Computed values

| compound | space group | theory | result |
|---|---|---|---|
| Sc5Ge2Bi2 | Cmce | isotropic Eliashberg theory in r2SCAN | superconducting transition temperature from isotropic Eliashberg theory 0.0 K |
| CaHfNi2 | Fm-3m | DFT (r2SCAN) | crystal density 8.27 g/cm3; formation energy with respect to competing phases 337 meV atom⁻¹; atomisation energy per atom 4.49 eV/atom; density of states at the Fermi level 0.65 per eV per atom |